Relaxed structures from a DFT study of an O vacancy near the interface of amorphous La2O3 on amorphous HfO2

They can include metastable forms and reference structures, such as a clean host or a free molecule. Learned potentials proposed many of the starting structures, and made any amorphous part.

A reaction's end (HHf40La36O133, charge +1), relaxed in HSE06:
210
Lattice="11 0 0 0 11 0 0 0 24.8596" pbc="T T T"
La 1.993 9.168 0.114
La 1.257 4.673 0.35
O 4.438 6.172 0.279
O 8.3 2.199 0.424
Hf 9.698 7.119 0.373
O 0.603 7.391 0.894
La 7.603 10.536 0.942
O 0.768 10.849 0.888
La 4.388 1.945 1.116
O 0.35 3.022 1.51
La 7.599 4.397 1.517
O 8.865 8.513 1.461
O 5.918 8.613 1.56
O 9.527 5.627 1.731
O 2.914 8.557 2.062
O 6.037 0.614 2.291
O 3.738 3.798 2.358
La 4.034 5.988 2.841
La 0.792 0.789 2.991
O 3.28 0.839 3.121
O 6.375 5.736 3.059
La 4.578 9.785 3.227
La 0.819 7.967 3.346
O 9.518 0.194 3.422
La 7.712 7.713 3.437
O 8.167 3.524 3.576
La 10.646 4.278 3.697
O 1.594 5.87 3.733
La 7.603 1.288 4.002
O 1.016 2.586 4.529
La 3.49 2.761 4.533
O 9.749 7.869 4.472
O 6.581 9.367 4.509
O 1.117 10.018 4.475
O 4.276 4.951 5.017
O 3.854 8.235 5.014
O 5.792 2.289 5.26
La 6.577 4.543 5.286
La 9.887 10.084 5.678
O 7.332 6.668 5.816
O 10.106 4.388 5.872
O 8.441 0.875 6.171
La 2.667 10.443 6.23
La 2.613 6.394 6.324
O 0.691 7.63 6.526
La 5.676 8.244 6.532
La 9.612 6.568 6.619
O 2.863 1.939 6.73
La 0.543 2.636 6.894
O 5.072 10.465 7.121
O 0.59 10.861 7.163
La 6.557 1.24 7.388
O 1.708 4.54 7.652
O 9.149 8.828 7.652
O 3.062 8.711 7.847
O 4.325 5.848 7.877
O 6.466 3.538 7.958
La 3.914 3.512 8.264
La 0.646 8.858 8.523
O 9.598 5.96 8.912
O 5.916 8.152 9.095
O 0.476 2.383 9.299
La 4.356 9.982 9.362
O 7.409 0.27 9.506
O 4.446 1.377 9.56
La 7.709 4.804 9.563
La 8.053 8.993 9.653
La 0.57 4.932 9.866
La 3.954 6.662 9.936
O 1.682 7.096 9.999
O 2.093 10.326 10.006
La 9.695 1.016 10.172
O 2.868 4.048 10.347
O 10.239 9.649 10.369
O 9.083 3.343 10.535
La 2.119 1.443 10.658
O 5.867 4.086 11.108
La 6.097 1.781 11.274
O 3.913 8.596 11.545
La 1.303 8.844 11.736
O 7.893 5.844 11.816
O 8.328 1.174 12.115
O 0.065 1.374 12.19
O 4.405 5.902 12.299
O 7.623 9.502 12.311
O 3.803 1.664 12.361
O 0.894 4.668 12.38
O 10.763 7.14 12.369
La 3.112 3.946 12.705
La 9.561 3.271 12.842
Hf 6.331 5.115 12.802
La 8.651 7.648 13.115
O 1.991 10.695 13.217
O 7.164 3.29 13.349
Hf 4.221 7.703 13.292
O 2.226 7.463 13.531
O 5.98 0.748 13.561
Hf 7.999 10.956 13.579
O 6.216 7.16 13.663
Hf 0.723 6.168 13.784
Hf 3.817 0.362 13.97
Hf 0.366 0.584 14.076
O 9.811 9.898 14.12
O 4.374 9.431 14.417
O 9.556 1.547 14.528
O 5.192 4.353 14.468
O 1.327 2.247 14.602
O 10.574 4.579 14.71
O 2.362 5.007 14.843
Hf 6.241 2.417 14.936
O 7.907 5.864 14.915
O 10.328 7.269 15.039
O 4.177 1.95 15.076
O 4.417 7.031 15.448
O 7.646 8.904 15.473
O 7.455 0.732 15.627
Hf 6.5 7.1 15.722
Hf 1.105 3.676 15.934
O 2.689 10.854 15.91
O 8.033 3.271 16.069
Hf 4.072 4.896 16.073
Hf 9.722 8.962 16.075
O 10.95 0.015 16.165
Hf 9.453 5.519 16.17
Hf 3.898 9.094 16.405
O 5.09 10.984 16.506
Hf 9.253 1.456 16.587
O 2.896 3.427 16.836
O 5.452 2.967 16.869
O 0.447 5.644 16.88
Hf 6.797 10.206 17.006
O 10.652 2.905 17.142
O 8.828 7.24 17.129
Hf 3.752 1.519 17.163
O 5.933 5.537 17.182
O 2.18 8.369 17.206
O 5.705 8.415 17.202
O 8.772 10.49 17.426
O 3.361 6.032 17.625
Hf 1.418 10.378 17.561
Hf 7.084 3.718 17.787
O 10.817 9.035 17.785
H 7.772 1.808 17.907
O 1.813 1.405 18.011
O 8.744 4.904 18.039
Hf 1.458 6.581 18.301
O 3.443 10.311 18.266
O 1.418 4.477 19.009
Hf 4.839 6.239 18.968
O 6.264 10.293 18.978
O 9.874 1.162 19.052
O 4.598 1.659 19.14
Hf 0.547 2.64 19.169
Hf 8.918 6.552 19.192
O 8.479 8.534 19.269
Hf 9.794 10.084 19.324
O 6.862 6.51 19.613
O 10.894 6.944 19.641
O 0.828 10.51 19.592
O 7.094 3.143 19.719
O 4.524 4.516 19.812
Hf 4.465 10.764 19.928
O 2.762 6.597 20.059
O 4.791 7.925 20.088
Hf 6.684 8.61 20.179
O 9.982 3.298 20.408
Hf 8.507 1.851 20.587
O 1.725 2.599 20.833
Hf 5.284 2.796 20.784
Hf 2.455 4.653 20.816
O 8.519 10.781 20.882
O 3.122 9.629 21.081
O 10.357 9.1 21.234
O 9.098 5.876 21.307
O 5.729 9.948 21.403
O 0.686 5.212 21.52
Hf 1.214 9.964 21.458
O 4.152 1.042 21.64
O 6.723 1.703 21.745
Hf 3.625 7.658 21.846
O 7.587 7.945 21.818
Hf 10.851 7.029 21.939
O 3.76 3.484 22.007
Hf 10.167 4.07 22.343
O 6.154 4.254 22.265
O 1.563 8.128 22.418
O 9.127 2.196 22.502
Hf 7.385 5.95 22.519
O 3.032 5.837 22.553
Hf 8.604 9.542 22.596
O 1.111 0.43 22.702
O 5.405 6.697 22.694
Hf 2.502 2.011 22.818
Hf 5.041 10.735 23.135
O 0.678 3.113 23.399
O 8.42 4.406 23.442
O 9.754 8.073 23.391
Hf 7.261 2.59 23.589
Hf 4.535 4.783 23.593
O 4.13 8.844 23.629
O 10.662 5.743 23.684
O 6.726 9.451 23.831
O 9.101 10.733 24.017
O 3.406 0.602 24.116
O 6.08 0.987 24.263
O 3.108 3.401 24.358
O 7.436 6.638 24.461
La 10.502 1.43 24.623
Hf 5.7 7.753 24.649
O 5.881 3.657 24.775

A reaction's end (HHf40La36O133, charge +1), relaxed in HSE06:
210
Lattice="11 0 0 0 11 0 0 0 24.8596" pbc="T T T"
La 2.018 9.155 0.115
La 1.255 4.656 0.337
O 4.465 6.154 0.295
O 8.32 2.171 0.406
Hf 9.704 7.103 0.368
O 0.615 7.375 0.878
La 7.619 10.524 0.935
O 0.777 10.826 0.901
La 4.404 1.932 1.116
O 0.354 3.003 1.513
La 7.617 4.372 1.504
O 8.892 8.498 1.475
O 5.938 8.599 1.564
O 9.544 5.613 1.733
O 2.927 8.53 2.069
O 6.044 0.598 2.284
O 3.739 3.782 2.368
La 4.045 5.975 2.833
La 0.791 0.781 2.996
O 6.384 5.723 3.051
O 3.281 0.819 3.154
La 4.588 9.771 3.226
La 0.796 7.965 3.311
O 9.52 0.177 3.443
La 7.719 7.696 3.441
O 8.176 3.502 3.568
La 10.645 4.272 3.698
O 1.594 5.888 3.761
La 7.596 1.273 4.007
O 1.006 2.579 4.544
La 3.483 2.76 4.538
O 9.755 7.847 4.493
O 6.592 9.361 4.508
O 1.106 9.994 4.48
O 4.275 4.941 5.022
O 3.865 8.248 5.034
O 5.786 2.269 5.259
La 6.579 4.533 5.287
La 9.882 10.077 5.673
O 7.325 6.666 5.827
O 10.094 4.385 5.873
O 8.434 0.868 6.184
La 2.678 10.487 6.215
La 2.603 6.411 6.296
La 5.678 8.26 6.537
La 9.601 6.559 6.645
O 0.675 7.604 6.601
O 2.845 1.96 6.76
La 0.507 2.65 6.91
O 5.098 10.495 7.124
O 0.581 10.906 7.151
La 6.561 1.26 7.4
O 1.703 4.559 7.647
O 9.15 8.813 7.667
O 3.046 8.821 7.849
O 6.432 3.605 7.855
O 4.311 5.908 7.864
La 3.922 3.546 8.237
La 0.657 8.925 8.519
O 9.545 5.857 8.945
O 5.892 8.157 9.11
O 0.314 2.479 9.346
La 4.358 10.066 9.376
O 4.502 1.447 9.537
La 7.598 4.787 9.523
O 7.368 0.214 9.55
La 8.03 8.968 9.656
La 0.644 5.039 9.821
La 3.991 6.727 9.93
O 1.711 7.155 9.97
O 2.079 10.421 10.018
La 9.646 0.967 10.216
O 2.839 4.03 10.315
O 10.225 9.643 10.392
O 8.501 3.027 10.533
La 2.076 1.546 10.624
O 5.779 4.153 11.107
La 6.201 1.833 11.271
O 3.909 8.654 11.528
La 1.307 8.899 11.739
O 8 5.652 11.909
O 0.014 1.517 12.19
O 8.367 1.04 12.301
O 3.734 1.685 12.348
O 0.895 4.703 12.34
O 4.38 5.95 12.298
O 10.783 7.168 12.332
O 7.525 9.351 12.26
La 9.473 3.342 12.745
La 3.12 3.965 12.685
Hf 6.297 5.111 12.82
La 8.674 7.559 13.091
O 7.109 3.249 13.325
Hf 4.229 7.757 13.276
O 1.865 10.721 13.252
O 2.236 7.503 13.504
O 5.907 0.718 13.576
O 6.215 7.144 13.644
Hf 7.805 10.746 13.598
Hf 0.748 6.193 13.753
Hf 3.682 0.416 13.971
Hf 0.252 0.692 14.06
O 9.751 10.037 14.113
O 4.335 9.502 14.382
O 5.178 4.361 14.471
O 1.494 2.217 14.572
O 9.751 1.949 14.742
O 10.586 4.63 14.683
O 2.346 5.051 14.811
Hf 6.188 2.35 14.927
O 7.946 5.922 14.888
O 10.358 7.338 15.008
O 4.178 1.981 15.081
H 8.776 2.971 15.286
O 4.407 7.108 15.421
O 7.649 8.991 15.394
O 7.57 0.792 15.621
Hf 6.521 7.127 15.722
O 8.111 3.392 15.914
Hf 1.111 3.647 15.858
O 2.735 10.893 15.943
Hf 4.047 4.998 16.041
Hf 9.749 9.025 16.05
Hf 9.492 5.613 16.159
O 10.994 10.955 16.152
Hf 3.933 9.134 16.387
O 5.142 0.053 16.497
Hf 9.329 1.424 16.796
O 2.922 3.469 16.798
O 5.59 2.891 16.893
O 0.46 5.678 16.886
Hf 6.824 10.266 17.022
O 5.89 5.622 17.1
O 8.794 7.299 17.095
Hf 3.787 1.551 17.171
O 10.749 2.907 17.186
O 2.224 8.392 17.189
O 5.753 8.477 17.159
O 8.804 10.455 17.458
O 3.365 6.063 17.645
Hf 1.46 10.364 17.567
O 10.85 9.001 17.769
Hf 7.23 3.551 17.851
O 1.871 1.396 18.043
O 8.762 4.918 17.986
Hf 1.472 6.598 18.317
O 3.499 10.301 18.265
Hf 4.9 6.193 18.941
O 9.99 1.091 19.01
O 1.459 4.503 19.023
O 6.284 10.282 18.991
O 4.623 1.662 19.158
Hf 0.616 2.659 19.163
Hf 8.928 6.526 19.194
O 8.511 8.501 19.296
Hf 9.859 10.011 19.342
O 6.893 6.492 19.603
O 0.897 10.426 19.599
O 10.895 6.943 19.657
O 7.106 3.166 19.759
O 4.513 4.512 19.835
Hf 4.491 10.761 19.933
O 2.74 6.616 20.103
O 4.819 7.878 20.07
Hf 6.7 8.591 20.174
O 10.013 3.258 20.378
Hf 8.533 1.817 20.511
O 1.769 2.604 20.848
Hf 5.291 2.784 20.804
Hf 2.482 4.661 20.836
O 8.56 10.76 20.857
O 3.166 9.611 21.104
O 9.107 5.843 21.297
O 10.388 9.088 21.256
O 5.749 9.921 21.407
O 0.692 5.191 21.524
Hf 1.255 9.939 21.48
O 4.168 1.031 21.654
O 6.745 1.668 21.717
Hf 3.647 7.63 21.836
O 7.597 7.924 21.819
Hf 10.871 7.007 21.945
O 3.786 3.477 22.033
Hf 10.174 4.04 22.325
O 6.18 4.229 22.277
O 1.583 8.11 22.438
O 9.139 2.178 22.469
Hf 7.407 5.931 22.527
O 3.045 5.823 22.582
Hf 8.617 9.528 22.584
O 1.135 0.419 22.708
O 5.425 6.669 22.702
Hf 2.52 2.002 22.826
Hf 5.054 10.711 23.137
O 0.688 3.097 23.397
O 8.44 4.382 23.447
O 9.75 8.046 23.385
Hf 7.287 2.562 23.559
Hf 4.557 4.765 23.609
O 4.152 8.823 23.643
O 10.666 5.722 23.682
O 6.747 9.431 23.835
O 9.122 10.707 24.01
O 3.423 0.582 24.129
O 6.098 0.968 24.252
O 3.118 3.385 24.373
O 7.457 6.616 24.471
La 10.519 1.409 24.613
Hf 5.719 7.737 24.654
O 5.898 3.628 24.777
